DFT results

1. Nb6CuPb (Pm-3, #200): rVV10 average DOS within approximately ±0.4 eV of the Fermi level 1.321 states/eV per atom, excess enthalpy over a mechanical mixture of Pm-3n Nb3Cu and Pm-3n Nb3Pb 64.49 meV per atom